Calculated properties

## F + Lu system (two neutral atoms in free space), lowest electronic state found, head-on collision, by centre-of-mass energy
scalar-relativistic Hartree-Fock results
remark: not checked against measurements
distance of closest approach at 1000 eV: 0.4881 Å
distance of closest approach at 3000 eV: 0.334 Å

## N on O's site in amorphous In-Ga-Zn oxide (In:Ga:Zn = 2:1:2), at an O site originally bonded to Zn at 2.03 Å, Zn at 2.08 Å, In at 2.11 Å, In at 2.25 Å
r2SCAN results
remark: a learned potential made the glass; not checked against measurements, and a related check on crystals missed; a single hole may be bound too weakly; one site in one model
(0/-) acceptor level below the conduction band: 0.43 eV
(0/-) acceptor level above the valence band: 0.83 eV

## one Rh atom on substrate-free monolayer 1H-WS₂ with a W-centred vacancy including three of its first-shell S atoms (cut from the top face), where it lands from below
r²SCAN+rVV10 results
Bader charge on the Rh atom: 0.01 e
Hirshfeld-partitioned spin magnetization on Rh: 0.10 μ_B
net spin moment: 1 μ_B
r_min(Rh–S): 2.28 Å
r_min(Rh–W): 2.85 Å

## amorphous InGaZnO₄ (a-InGaZnO₄), O atom (bonded to 2 In, 1 Ga and 1 Zn at 1.89 to 2.22 Å), defect-free, quenched sample 7
r2SCAN results
remark: such values missed their lab check; a learned potential made the glass
C_Q (e²qQ/h) of ¹⁷O: -3.46 MHz
EFG tensor asymmetry: 0.75

## Pd lattice-matched in-plane to an Ta(100) substrate
r²SCAN+rVV10 results
biaxial coherency strain relative to the film's own unstrained face-centered cubic (100) plane (positive in tension): 19.7 %
pseudomorphic biaxial strain against a bcc (100) layer at unchanged atomic volume (positive if stretched): 6.7 %

## hydrogenated amorphous silicon carbonitride (SiCN:H) with 39% H (modelled as Si36N22C28H54), reaction Si-C + HF → Si-F + H-C of one molecule with one Si-C bond, at one 1.85 Å bond picked as typical, with the attacked Si bonded to 1 H, 1 N and 2 C, and the leaving C to 1 H and 3 Si at angles of 106°, 110° and 116° to the bond
transition-state theory on r²SCAN+rVV10 results
remark: not checked against measurements; the glass is a bond-switching model; no tunnelling or back reaction
log10(A/s⁻¹) at 900 °C (ZPE term included in A): 12.6

## MoO₂Cl₂ on the clean bixbyite Y₂O₃(111) surface, coverage 0.52 per nm², intact
r²SCAN+rVV10 results
remark: partly dissociated, with a bond stretched by over 18%; at best metastable, as a reacted form is lower in r2SCAN+rVV10
net QTAIM charge of the adsorbate: -0.52 e
change in vacuum level on adsorption: 0.69 eV

## AlCl adsorbed on Ir(111)
optB88-vdW//rev-vdW-DF2 results
remark: the same calculation in rev-vdW-DF2 missed its lab check
adsorption energy (negative values indicate binding): -3.51 eV
ΔE_f (vs. Al(s), HCl(g), H₂(g)): -3.31 eV

## alpha-quartz SiO₂ (P3₂21), C–B defect pair (C_O–B_Si), charge 0, spin 1/2, about C1 symmetry, nucleus: B with 2 O at 1.35 to 1.36 Å and 1 C at 1.55 Å, part of the defect, 1.55 Å from the atom with the most spin
PBEsol on HSE06 geometries results
¹¹B Fermi contact term A_iso: -27.5 MHz
b(¹¹B) (A∥ = a + 2b): 1.87 MHz
boron-11 quadrupole coupling constant (QCC): 3.78 MHz
Voronoi spin population of the atom: 0.015 electrons

## Al(N(CH3)2)3F adsorbed on Al-terminated γ-TiAl(110)
rev-vdW-DF2 results
shortest adsorbate-surface Al-Al bond length: 3.08 Å
shortest adsorbate-to-substrate N–Al bond distance: 2.04 Å
maximum Al-N bond length within the adsorbate: 2.00 Å
maximum C-N bond length within the adsorbate: 1.50 Å
aluminum–fluorine bond length in the adsorbate: 1.70 Å

## bare Ru(0001), Mg atom (bonded to 2 C, and to 4 Ru of the surface) of intact adsorbed MgCp2, coverage 0.99 per nm²
r²SCAN on r²SCAN+rVV10 geometries results
remark: partly dissociated, with a bond stretched by over 18%
Bader charge on Mg in the ground state: 1.53 e
Bader charge on core-ionised Mg, counting the hole's positive charge: 1.42 e
increase in the adsorbate's Bader electron population with the core hole (an overestimate of the charge transfer): 1.11

## gas-phase dissociative ionization e⁻ + Ir(MeCp)2 → Ir(MeCp)⁺ + MeCp + 2 e⁻
PBE0-D3(BJ)//ωB97X-D3(BJ) results
remark: not checked against measurements
thermodynamic energy threshold E_thr at 0 K: 10.82 eV